Computed values

compound & space group & functional & remark & shear sound speed (polycrystalline) [km s⁻¹] & Debye temperature (elastic) [K] \\
\hline
monoclinic HfZr$_2$N & C2 & PET-OMat-S (machine-learned potential) & - & 2.827 & 358.2 \\
Ti3Co2IrAl6 & Cmmm & PET-OMat-S (machine-learned potential) & - & 3.703 & 503.6 \\
InGa2Al2As5 & I-4m2 & DFT (PBEsol) & - & 2.803 & 322.6 \\
tetragonal Co$_8$Sn & I4/mmm & DFT (PBEsol) & - & 3.111 & 461.2 \\
CoAg5 & Cmmm & DFT (PBEsol) & not the ground state & 1.901 & 254.2 \\
CaAg2SiSTe3 & Cm & DFT (PBEsol) & - & 1.489 & 164.3 \\
monoclinic LiCd$_2$InTeSe$_3$ & Cm & PET-MAD-S 1.6+D3(BJ) (machine-learned potential) & - & 1.658 & 181.5 \\
monoclinic Cu$_2$CdSnSeS$_3$ & Cm & MACE-MPA-0 (machine-learned potential) & - & 2.040 & 241.1 \\